Simulation summary

Within band alignment (HSE06, as a correction to r2SCAN+rVV10), a (101)-oriented surface of Li2ZnSiSe4 (I-42m) (against: water) (remark: about 1.9 eV more on a face of like energy) is found to have a HSE06 driving force for photocatalytic H₂ evolution at pH 7 of 0.49 eV.
A (101)-oriented surface of LiCuAl2Se4 (P2221) was studied in band alignment (HSE06, as a correction to r2SCAN+rVV10) (remark: from the mean of two faces 0.9 eV apart; about 0.4 eV less on a face of like energy), where its HSE06 driving force for photocatalytic H₂ evolution at pH 7 equals 1.08 eV.